DFT results

* In$_2$AlAs$_3$ (indium aluminum arsenide) (space group #119), As-on-Al antisite (As$_{Al}$): r2SCAN+rVV10 with HSE06 band edges zero-phonon energy for electron capture at a centre of charge +1 0.60 eV, reorganization energy for electron capture by the q = +1 defect 0.18 eV, average phonon energy for electron capture in charge state +1 27 meV, lower-bound Huang-Rhys factor for capture of an electron by the defect with charge +1 6.6, classical electron capture barrier for charge state +1 0.25 eV, E$_{em}$ (radiative e⁻ capture, initial charge +1) 0.42 eV
* B$_2$Cr$_5$P(001) surface (space group #140), P-terminated, with 2 Cr beneath and, on the other side, terminated by 2 Cr, with CrB$_2$ beneath: r2SCAN average surface energy 2.12 J m-2, azimuthally averaged mean surface stress (tensile > 0) -1.1 N/m